When TaMoPt6 (space group P-6m2) is calculated with MS1, the cell volume per atom is 15.0 Å^3/atom.